Compound & Symmetry & Theory & ρ [g/cc] & avg. NN distance r_NN [Å] & Lattice parameter along the a axis [Å] & c-axis length [Å] & Mean bond length between the Si site and its 8 nearest neighbours [Å] \\
\hline
TiSiSe & P4/nmm & PBEsol & 5.441 & 2.570 & 3.468 & 7.865 & 2.554 \\